Calculated properties

Sc2GeSe4 (C2/m)
functional: SCAN0
computed electronic band gap: 1.8 eV

Hg2Cd4S3Se3 (P3m1)
functional: r2SCANh
computed electronic band gap: 1.0 eV

GaNaTe2 (P-4m2), +1% (001) biaxial strain, out-of-plane dimension fixed
functional: DFT (LDA)
remark: doubtful: the gap is so narrow that the bands may be crossed or inverted
computed electronic band gap: 0.1 eV

Mo5TaW4 (P4/mmm)
functional: HSE12
computed electronic band gap: 0.0 eV

Pt2Se3Te3Zr (P3m1)
functional: OFR2
computed electronic band gap: 0.0 eV

ordered Mo0.5W0.5Pt2 (C2/m), (100) in-plane biaxial strain of +1.6%
functional: DFT (PBEsol)
computed electronic band gap: 0.0 eV

zinc blende indium nitride, at a pressure of 15 GPa
functional: hybrid DFT (HSE06)
computed electronic band gap: 0.8 eV
measured: InN (zincblende, F-43m) at ambient pressure: band gap = 0.61 eV (direct)

SiGe (P4122)
functional: hybrid DFT (HSE06)
computed electronic band gap: 1.0 eV
measured: Si0.5Ge0.5 (alloy, amorphous): optical gap = 1.45 eV (film, hydrogenated a-Si,Ge:H, about 50 at.% Ge, glow discharge, Tauc plot)

ordered Rb2Zr0.5Ti0.5As2 (I222)
functional: r2SCAN+SOC
computed electronic band gap: 0.7 eV

Ga6O12SSr4 (I-43m)
functional: hybrid DFT (HSE06)
computed electronic band gap: 3.8 eV

Cu2S3SiTeZn (Cm), Cm-ordered, unlike-pair fraction 50%
functional: evGW0@r2SCAN
computed electronic band gap: 1.7 eV

SrPd2GaP (I4mm)
functional: MS0
computed electronic band gap: 0.0 eV

ordered Ba0.75Sr0.25TaIr (I4mm)
functional: SG4
computed electronic band gap: 0.0 eV

IrNTi3 (Pm-3m)
functional: hybrid DFT (HSE06)
computed electronic band gap: 0.0 eV

C12H10N2Te2 (P1), at a pressure of 4.5 GPa
functional: HSE06+D3(BJ)
computed electronic band gap: 2.0 eV

Cs2HI (P4/mbm), (001) in-plane biaxial strain of +1%
functional: MS2
computed electronic band gap: 3.4 eV

Mo5TaW2 (I4/mmm)
functional: hybrid DFT (HSE06)
computed electronic band gap: 0.0 eV

Cu2CdSiTe3S (Pc)
functional: HLE16
computed electronic band gap: 1.2 eV

Hg2SSnTe2 (P-3m1)
functional: mBEEF
computed electronic band gap: 0.0 eV

Ag4Pd5 (I4/mmm)
functional: LAK
computed electronic band gap: 0.0 eV

Mg3O8P2 (Cmce), (001) in-plane biaxial strain of +1%
functional: hybrid DFT (HSE06)
computed electronic band gap: 7.0 eV

Sn3Si5C6Ge2 (P3m1), -0.8% biaxial strain in the (0001) plane
functional: r2SCAN+rVV10
computed electronic band gap: 0.0 eV

Mo3Se7TeV (P3m1)
functional: r2SCAN+D3(BJ)
computed electronic band gap: 0.0 eV

Hf11Mo (Immm)
functional: HSE12s
computed electronic band gap: 0.0 eV